DFT results

Task: estimate the r2SCAN+rVV10 result for orthorhombic Ta₄MoCN₄ [Amm2, No. 38].
Answer: cohesive energy 7.77 eV/atom and states at Fermi level 0.10 per eV per atom

Task: estimate the r²SCAN result for rhombohedral K₂RuSbO₆ [R3̄, No. 148].
Answer: cohesive energy 4.32 eV/atom